Simulation summary

Compound & Method & Remark & Barrier to pass through the sheet from its deepest site [eV] \\
\hline
one Y atom on free-standing monolayer 1T-PtS2 with one S vacancy in the upper face & RPBE on r2SCAN+rVV10 geometries & not checked against measurements & 2.02 \\
one Mn atom on free-standing monolayer 1H-MoSe2 with a vacancy of one Mo and all its six Se neighbours & r2SCAN+rVV10 & not checked against measurements; the empty opening is metastable; leaving the opening costs more; a lower state that displaces an atom of the sheet isn't counted & 0.45 \\
lone hafnium atom on a free-standing one-layer 1T-PtSe2 membrane with two Se vacancies, one in each face and as near each other as possible & rev-vdW-DF2 on r2SCAN+rVV10 geometries & not checked against measurements; a lower state that displaces an atom of the sheet isn't counted & 1.20 \\
one Fe atom on free-standing pristine monolayer 1T-PtSe2 & HSE06+rVV10 on r2SCAN+rVV10 geometries & not checked against measurements; may not be converged & 0.81 \\
Ru single atom on pristine GaS monolayer, free-standing & rev-vdW-DF2 on r2SCAN+rVV10 geometries & not checked against measurements; the highest hop lies on one face, not in the crossing & 3.43 \\
single W atom on freestanding InSe monolayer with one Se vacancy in the top Se layer & rev-vdW-DF2 on r2SCAN+rVV10 geometries & not checked against measurements; may not be converged; the highest hop lies on one face, not in the crossing; assumes that the spin changes freely; leaving the opening costs more & 2.90 \\
Ga single atom on defective free-standing 1H-WS2 monolayer with a four-atom vacancy (1 W + 3 neighbouring S) cut from the upper side & r2SCAN+rVV10 & not checked against measurements; leaving the opening costs more & 0.88 \\
one Ir atom on free-standing nanoporous graphene with a pore made by removing one carbon hexagon, its 6 rim atoms replaced by O & rev-vdW-DF2 on r2SCAN+rVV10 geometries & not checked against measurements; assumes that the spin changes freely; a lower state that displaces an atom of the sheet isn't counted & 2.19 \\
lone platinum adatom on suspended monolayer 1H-MoS2 with a molybdenum monovacancy & HSE06+rVV10 on r2SCAN+rVV10 geometries & not checked against measurements; leaving the opening costs more & 1.02 \\
Ni single atom on pristine InSe monolayer, free-standing & r2SCAN+rVV10 & not checked against measurements & 1.42 \\
lone tin atom on a free-standing one-layer 1T-SnS2 membrane with two S vacancies, one in each face and as near each other as possible & HSE06+rVV10 on r2SCAN+rVV10 geometries & not checked against measurements & 2.09 \\
one Fe atom on free-standing monolayer 1H-MoTe2 with O in place of one Te of the upper face & r2SCAN+rVV10 & not checked against measurements; assumes that the spin changes freely & 1.31 \\
one V atom on free-standing monolayer 1H-WS2 with one W vacancy & rev-vdW-DF2 on r2SCAN+rVV10 geometries & not checked against measurements; leaving the opening costs more & 6.22 \\
single Ir atom on freestanding InSe monolayer with one Se vacancy in the top Se layer & rev-vdW-DF2 on r2SCAN+rVV10 geometries & not checked against measurements & 3.06 \\
one Mg atom on defect-free freestanding single-layer 1T-PtSe2 & rev-vdW-DF2 on r2SCAN+rVV10 geometries & not checked against measurements; may not be converged & 1.87 \\
V single atom on pristine GaSe monolayer, free-standing & rev-vdW-DF2 on r2SCAN+rVV10 geometries & not checked against measurements; the highest hop lies on one face, not in the crossing & 1.52 \\
one Al atom on free-standing monolayer 1H-MoTe2 with two Te vacancies, one in each face and as close as they can be & RPBE on r2SCAN+rVV10 geometries & not checked against measurements; may not be converged; leaving the opening costs more & 0.89 \\
one Sr atom on free-standing pristine monolayer GaS & r2SCAN+rVV10 & not checked against measurements & 3.33 \\
one Cu atom on free-standing monolayer 1H-MoS2 with one Mo vacancy & rev-vdW-DF2 on r2SCAN+rVV10 geometries & not checked against measurements; the saddle is unconfirmed; leaving the opening costs more; this method shows no barrier at that structure & -0.08 \\
Re single atom on pristine InSe monolayer, free-standing & HSE06+rVV10 on r2SCAN+rVV10 geometries & not checked against measurements; may not be converged & 3.22 \\
Au single atom on defective free-standing 1H-WS2 monolayer with a four-atom vacancy (1 W + 3 neighbouring S) cut from the upper side & HSE06+rVV10 on r2SCAN+rVV10 geometries & not checked against measurements; leaving the opening costs more & 0.64 \\
single W atom on free-standing monolayer 1H-MoS2 with a V_MoS6 vacancy complex (one Mo and its six S neighbours missing) & HSE06+rVV10 on r2SCAN+rVV10 geometries & not checked against measurements; the empty opening is metastable; assumes that the spin changes freely; leaving the opening costs more; a lower state that displaces an atom of the sheet isn't counted & 0.77 \\
one W atom on free-standing pristine monolayer 1H-MoSe2 & rev-vdW-DF2 on r2SCAN+rVV10 geometries & not checked against measurements; the top is a crossing of two electronic states; assumes that the spin changes freely; a lower state that displaces an atom of the sheet isn't counted & 1.82 \\
one Cr atom on free-standing pristine monolayer GaSe & HSE06+rVV10 on r2SCAN+rVV10 geometries & not checked against measurements & 0.98 \\